First-principles data

r²SCAN run on BaRu2Si2 (I4/mmm) finished: density = 6.35 g/cm³, energy above competing phases = 33 meV/atom, cohesive energy = 5.48 eV/atom, states at Fermi level = 0.33 per eV per atom
r2SCAN+D4 run on hexagonal HeLiBr (P63mc) finished: net moment = 0.0 μB per atom
PBE+D3 run on monoclinic NbBr4 (C2/m) finished: energy of formation = -0.9 eV per atom
HSE run on monoclinic Li2SiTeO6 (C2) finished: computed band gap = 5.4 eV
r²SCAN run on HfWNi2Ir4 (Amm2) finished: largest atomic moment = 0.39 μB, magnetisation = 0.14 T, size of the spin polarisation at Fermi level = 3 %, lead of parallel spins over the best other order = 7 meV per magnetic atom
r²SCAN run on LaAuPb (P63mc) finished: volume = 27 Å³ per atom
r²SCAN run on orthorhombic Mn6TiGe6 (Cmm2) finished: energy of formation = -0.1 eV per atom
r²SCAN run on tetragonal Os3YNdSi3 (P4/nmm) finished: density = 10.13 g/cm³, energy above competing phases = 18 meV/atom, states at Fermi level = 0.65 per eV per atom
r2SCAN+rVV10 run on triclinic NbTe2Br6 (P-1) finished: net moment = 0.0 μB per atom
GGA-PBE run on orthorhombic VPbTe3 (Cmcm) finished: energy of formation = -0.2 eV per atom
PBE linear response run on D019 PtCo3, transition: Curie finished: Curie-Weiss temperature by linear response = 1920 K
r²SCAN run on tetragonal AuRb3H5 (I4/mcm) finished: net moment = 0.0 μB per atom
r2SCAN+rVV10 run on monoclinic CdCa2Cl6 (C2/c) finished: energy of formation = -2.3 eV per atom
r²SCAN run on tetragonal PbPt7PdRu (I4/mmm) finished: net moment = 0.0 μB per atom
GGA-PBE run on LaCo2Zn3 (P6/mmm) finished: largest atomic moment = 0.81 μB, magnetisation = 0.00 T, size of the spin polarisation at Fermi level = 0.0 %, lead of parallel spins over the best other order = -12 meV per magnetic atom
r²SCAN run on cubic TlPd7B (F-43m) finished: energy of formation = -0.2 eV per atom